First-principles data

Within r²SCAN+rVV10//rev-vdW-DF2, the reaction Al(CH3)3* → Al(CH3)2* + CH3* on Ru(0001) precovered with 2.5 acac per nm² (1.59 nm² cell, acac: acetylacetonate) (remark: the same calculation in rev-vdW-DF2 missed its lab check on clean surfaces' barriers; the barrier may be too low, as DFT didn't follow the whole path; any barrier to entering the layer is left out; the saddle is mainly another motion than the bond's breaking) is found to have an energy of the transition state relative to the gas-phase reactant of -0.99 eV.
CH3CH(CH3)OH* → CH3C(CH3)OH* + H* on Mo(110) precovered with 1.7 C6H6/nm² (1.75 nm² of surface per periodic cell) was studied in RPBE//rev-vdW-DF2 (remark: any barrier to entering the layer is left out), where its energy of the transition state relative to the gas-phase reactant equals 1.37 eV.
Within rev-vdW-DF2, the reaction Ir(EtCp)(chd)* → Ir(cyclo[CH2CHCHCHCHCH])(EtCp)* + H* on Ir(111) precovered with 3.7 NH per nm² (1.61 nm² cell, chd: 1,3-cyclohexadiene) (remark: this method missed its lab check on clean surfaces' barriers; the layer has a lower arrangement that the search missed; the search may have missed a lower arrangement of the layer; any barrier to entering the layer is left out) is found to have an energy of the transition state relative to the gas-phase reactant of 0.04 eV.
Within RPBE//rev-vdW-DF2, the reaction Rh(Me-amd)(CO)2* → Rh(Me-amd)(CO)* + CO* on Rh(111) precovered with 11.4 Al per nm² (1.57 nm² cell, Me-amd: N,N'-dimethylacetamidinate) (remark: the layer has a lower arrangement that the search missed; the barrier may be far too high, as the path may not begin at the reactant's lowest pose; the surface itself rearranges; the search may have missed a lower arrangement of the layer; only an estimate, as no saddle converged) is found to have an energy of the transition state relative to the gas-phase reactant of -1.03 eV.